Computed values

compound & case & theory & remark & ⟨E⟩ − E$_{VBM}$ of the lowest minority-spin Ta d conduction-band level [eV] & bottom of the lowest minority-spin Ta d level in the conduction band, above the valence band edge [eV] & maximum energy of the lowest minority-spin Ta d-like conduction-band resonance above E$_{VBM}$ [eV] & occupancy of the lowest Ta d level in the conduction band, minority spin [%] & Ta weight of the lowest minority-spin Ta d level in the conduction band [%] \\
\hline
α-Ga2O3 (R-3c) with Ta on 1.56% of the Ga sites (6.5×10²⁰ cm⁻³) & periodic array of neutral dopants, at the undoped r2SCAN lattice, site symmetry 1, no spin-orbit coupling & DFT (r2SCAN) & not checked against measurements; another form is close in energy, and other methods may prefer it & 5.30 & 5.20 & 5.40 & 0.0 & 68 \\